EAM (force field) gives CoPt3 [I4/mmm] (remark: without LO-TO splitting) a highest Γ-point phonon frequency of 206 cm^-1.
SCAN gives HfZr2PtS8 [P2/m] (remark: doubtful: it includes the strain energy of another functional's geometry) a ΔH_f of -1.4 eV/atom.
hybrid DFT (HSE06) predicts that SrSbAsO6 [P312] (applied [1-100]–[0001] shear of +3%) has a computed band-gap energy of 5.0 eV.
DFT (r2SCAN) gives Ag3Pt [P6_3/mmc] (initial space group Cmcm) an atomic volume of 18 Å³ per atom.
PBEsol+D3(BJ) gives CH4P2O [P-42_1m] (under 3 GPa) a direction-averaged hole mass m_h (harmonic mean) of 1.097 m₀.
DFT (PBEsol) predicts that SrCa3Po4 [Pm-3m] (+1% biaxial strain in the (110) plane) has a computed band-gap energy of 1.2 eV.
revTPSS gives LaKAs [Imm2] (under 4 GPa) a density of states within about 0.2 eV of the Fermi energy of 0.571 states/eV per atom.
evGW@r2SCAN predicts that Ga2BN3 [Imm2] has a computed band-gap energy of 4.4 eV.